Simulation summary

## a-In2O3, In atom (bonded to 6 O; 2.78 Å from the defect) at interstitial H (charge +1; as a hydroxyl; nearest metals In at 2.6 Å, In at 2.6 Å, In at 2.6 Å, In at 2.7 Å and In at 2.8 Å)
HSE06 on r²SCAN geometries results
remark: such values missed their lab check, which had only other elements; a learned potential made the glass
QCC C_Q for In-115: -257 MHz

## amorphous In-Ga-Zn oxide (In:Ga:Zn = 3:1:2), In atom (bonded to 5 O; to 6 O without the defect; 2.43 Å from the defect) at interstitial H (charge +1; as a hydroxyl; nearest metals In at 2.4 Å, In at 2.4 Å, Ga at 2.4 Å, Zn at 2.6 Å and Zn at 3.2 Å)
HSE06 on r²SCAN geometries results
remark: such values missed their lab check, which had only other elements; a learned potential made the glass; the sign means little, as η is near 1
QCC C_Q for In-115: 255 MHz